First-principles data

fluorine interstitial (F_i) in amorphous InGaZnO4, charge -1, as a fluoride ion, with F bonded to Zn at 2.02 Å, Zn at 2.06 Å, In at 2.31 Å by r²SCAN (remark: a learned potential made the glass) => highest harmonic wavenumber of the defect's atoms, with the host held 404 cm-1, Bader charge of that F -0.80 e
interstitial F in amorphous In-Ga oxide (In:Ga = 3:1), charge -1, as a fluoride ion, with F bonded to Ga at 2.02 Å, In at 2.22 Å, Ga at 2.33 Å by r²SCAN (remark: a learned potential made the glass) => highest harmonic wavenumber of the defect's atoms, with the host held 383 cm-1, Bader charge of that F -0.82 e